Computed values

Formula	Symmetry	System	Method	Remark	Specific surface energy [J m⁻²]
MgS2SeZn2	Imm2	(010) facet, film 11.8 angstroms in thickness	vdW-DF2	doubtful: it includes the strain energy of another functional's geometry	0.6
Pd4CuSn	C2/m	(010) surface, 4.3 Å film	SOGGA	doubtful: it includes the strain energy of another functional's geometry	1.9
palladium nickel telluride (Pd2NiTe6)	C2/m	(010) facet, film 8.0 angstroms in thickness	DFT (PBEsol)	-	0.6
CdS	P42/mnm	(101) surface, 10.7 Å film	PET-MAD-S 1.6 (machine-learned potential)	-	0.5
Mg2HfO4	C2/m	(100) surface, 21.1 Å film	HISS+SOC	doubtful: it includes the strain energy of another functional's geometry	0.8
orthorhombic inverse perovskite OSiSr3	-	(001) facet, film 3.5 angstroms in thickness	DFT (r2SCAN)	-	0.7
titanium tin nitride (Ti3Sn2N5)	C2/m	(100) facet, film 10.0 angstroms in thickness	DFT (r2SCAN)	doubtful: it includes the strain energy of another functional's geometry	-0.8
Ca3Ga2Ge2	Immm	(010) surface, 11.1 Å film	hybrid DFT (HSE06)	doubtful: it includes the strain energy of another functional's geometry	1.0